Simulation summary

| crystal | system | method | remark | molybdenum-carbon distance in the activated complex (bond being broken) [Å] | C–O distance in the transition state, forming bond [Å] | TS imaginary mode frequency with a frozen slab (absolute value) [cm-1] | q_ads(TS), net Bader charge [e] | zero-point vibrational energy correction to the forward reaction barrier [eV] |
|---|---|---|---|---|---|---|---|---|
| reaction Mo(C6H6)2* + O* → Mo(C6H6)* + cyclo[CH(O)CHCHCHCHCH]* on Mo(110) precovered with 9.1 O per nm² | supercell area of 1.75 nm² | rev-vdW-DF2 | the barrier may be far too high, as the path may not begin at the reactant's lowest pose; a lower path, on which other bonds change too, may exist; DFT didn't follow the whole path | 2.12 | 2.63 | 38 | -1.34 | -0.01 |